First-principles data

Within optPBE-vdW, TlFeBr$_3$ in Pnma, #62 is found to have a theoretical band gap of 0.27 eV.
Within PET-MAD-S 1.6 (machine-learned potential), As at the Si position in Mn5Si3-type Y$_5$Si$_3$ (1 in 12) is found to have a substitutional energy of -1.43 eV.
Sn$_3$S$_2$Se$_4$ in C2/m, #12 was studied in SevenNet-0+D3(BJ) (machine-learned potential), where its formation enthalpy equals -0.46 eV per atom.
TiTa$_2$AlC$_2$ in P6$_3$/mmc, #194 was studied in r²SCAN+SOC, where its density of states N(E) averaged over approximately E$_F$ ± 0.4 eV equals 0.267 states/eV per atom.
La$_2$OSe$_2$ in Cmcm, #63 was studied in DFT (r2SCAN) (remark: doubtful), where its hole effective mass (harmonic mean over directions) equals 0.723 m₀.
Ta3Mn3Co3AlGa2 in Imm2 was studied in MACE-MPA-0 (machine-learned potential), where its transverse wave speed c$_T$ in a polycrystalline solid equals 2.899 km/s and its Debye temperature from elastic wave velocities equals 407.9 K.
Neutral antisite La on the Al sublattice in LaPt$_3$Al$_2$ in Cmcm, #63 (24-atom cell, from the pure elements) was studied in DFT-PBEsol, where its formation enthalpy equals 1.72 eV.
Within r²SCANh, Rh substituting for Li (site 2 of 2) in hexagonal LiO in P63/mmc (1 in 16) is found to have a theoretical energy of the lowest unoccupied state relative to the highest occupied state of 0.158 eV and a largest atomic spin magnetic moment of 0.321 μ_B.
Within TM, Ag$_2$Sn$_2$SiGeSe$_8$ in C2, #5 is found to have a density of states N(E) averaged over approximately E$_F$ ± 0.4 eV of 0.358 states/eV per atom.
A neutral vacancy on the Ge sublattice (site 4 of 10) in Ge$_{10}$Si$_5$C in P1, #1 (32-atom cell, from the pure elements) was studied in rev-vdW-DF2 (remark: doubtful: it includes the strain energy of another functional's geometry), where its formation enthalpy equals 2.03 eV.
Within rev-vdW-DF2, a neutral vacancy on the Au sublattice in BaCaAu$_2$As$_2$ in P$\bar{3}$m1, #164 (24-atom cell, from the pure elements) (remark: doubtful: it includes the strain energy of another functional's geometry) is found to have a formation enthalpy of 0.80 eV.
A neutral vacancy on the Sb sublattice in K$_2$LiSb in Cmcm, #63 (32-atom cell) was studied in RS-DDH, where its M$_{tot}$ per cell equals 1 μ_B and its largest atomic spin magnetic moment equals 0.024 μ_B.
Within hybrid DFT (HSE06), the (001) surface of Zr5Te4 in I4/m (7.6 Å film) (remark: doubtful: it includes the strain energy of another functional's geometry) is found to have an E$_{surf}$ of 1.22 J/m^2.
Within DFT (r2SCAN), Zr$_4$BTe$_4$(010) surface in C2/m, #12 (7.5 Å film) (remark: doubtful: it includes the strain energy of another functional's geometry) is found to have an E$_{surf}$ of 1.09 J/m^2.
The (110) surface of Ta2AuAl in P4mm (10.1 Å film) was studied in DFT (r2SCAN), where its theoretical band gap equals 0.00 eV.
Within BEEF-vdW, UPt(001) surface in Cmcm, #63 (9.9 Å film) is found to have a magnetic moment per atom of 0.81 Bohr magnetons per atom.
Within HSE12s, Au$_2$GeBi$_2$ in P$\bar{1}$, #2 is found to have a theoretical band gap of 0.00 eV.
K$_2$MgGeSe$_4$(001) surface in I$\bar{4}$2m, #121 (10.0 Å film) was studied in TM, where its theoretical E$_g$ (direct) equals 0.511 eV.
Within HSE06+D3(BJ), Sb substituting for Pt (next to 3 Pt and 3 Te) in Pt2Te3 in R-3m (1 in 16) is found to have a density of states N(E) averaged over approximately E$_F$ ± 0.4 eV of 0.273 states/eV per atom.
Within DFT-PBEsol, Fe at the Ru position in Sr$_3$CoRuO$_6$ in R$\bar{3}$c, #167 (1 in 4) (remark: doubtful: the moment doesn't fit the electron count, so bands are partly filled on this k-mesh) is found to have a M$_{tot}$ per cell of 16.57 μ_B and a largest atomic spin magnetic moment of 2.574 μ_B.
Within DFT (r2SCAN), a neutral vacancy on the As sublattice (site 1 of 3) in GaAl$_6$P$_4$As$_3$ in R3m, #160 (42-atom cell) (remark: doubtful) is found to have a M$_{tot}$ per cell of 1 μ_B.
Within DFT-PBEsol, Ru at the Co position in CoPd$_2$Al$_3$ in P4/mmm, #123 (1 in 4) is found to have a substitutional energy of -0.40 eV.
Within DFT (LDA), the (001) surface of Sc5Sb4Se in Immm (10.1 Å film) is found to have a work function φ of 4.26 eV.
rock-salt neptunium monotelluride(110) surface (4.3 Å film) was studied in PET-OMat-S (machine-learned potential), where its E$_{surf}$ equals 0.68 J/m^2.